Formula & Case & Functional & Remark & Initial-state In 1s binding energy relative to the average for indium in the defect-free film [eV] & Initial-state chemical shift of the In 1s XPS binding energy from the same atom's defect-free value [eV] \\
\hline
a-InGaZnO4 & In atom (bonded to 5 O; 3.44 Å from the defect) at interstitial H (charge -1; as H on metal; nearest metals Zn at 1.6 Å, Ga at 1.8 Å, Ga at 2.7 Å, In at 3.1 Å and Ga at 3.3 Å) & r²SCAN & not checked against measurements; a learned potential made the glass; usually not the lowest form at this charge; without the cell's charged background, about 0.2 eV higher per unit of positive charge; with the core hole its sign may differ & -0.07 & -0.03 \\